amorphous 1:4:1 indium-gallium-zinc oxide, O atom (bonded to 2 In, 1 Ga and 1 Zn; 3.28 Å from the defect) at interstitial H (charge -1; as H on metal; nearest metals In at 1.7 Å, Ga at 2.6 Å, In at 2.7 Å, Ga at 2.8 Å and Zn at 2.8 Å) | r2SCAN meta-GGA (remark: such values missed their lab check; a learned potential made the glass; usually not the lowest form at this charge) | quadrupole coupling C_Q of ¹⁷O 2.14 MHz | field-gradient asymmetry η 0.73
CH adsorbed on the (10-11) facet of Ni2Al3 with Al as the terminating layer | rev-vdW-DF2 | net Bader charge on the adsorbate -2.29 e | work function change on adsorption (one adsorbate per 1.21 nm²) -0.11 eV | highest harmonic wavenumber of the adsorbate 2957 cm-1
an O vacancy in amorphous In-Si oxide (In:Si = 14:1), mean over sites, Fermi level at the conduction band minimum, against ½O2 | HSE06 (relaxed in HSE06) (remark: a learned potential made the glass; not checked against measurements; some of its traps are shallow in r2SCAN, and may ionise in a larger cell) | formation energy (charge 0) 3.36 eV
NiAl [Pm-3m], Os on Al's site | r2SCAN meta-GGA | Bader charge of Os -1.36 e | magnetic moment of Os 0 μB | relaxation volume 2.2 Å³ | shortest Os-Ni distance 2.55 Å | shortest Os-Al distance 2.79 Å